Calculated properties

When the surface reaction RuHOF3* + H* ⟶ RuOF3* + H2* on the Ru(0001) slab is calculated with harmonic transition-state theory on optB88-vdW//rev-vdW-DF2 (remark: the same calculation in rev-vdW-DF2 missed its lab check on barriers; further bonds break past the saddle), the log10 of the forward rate constant in s⁻¹ at 200 °C, per site at unit coverages is 5.1, the log10 of the forward rate constant in s⁻¹ at 300 °C, per site at unit coverages is 6.7, the log10 of the forward rate constant in s⁻¹ at 400 °C, per site at unit coverages is 7.9 and the common logarithm of the rate constant of the back reaction in s⁻¹ per site, at 300 °C and unit coverages is 8.0.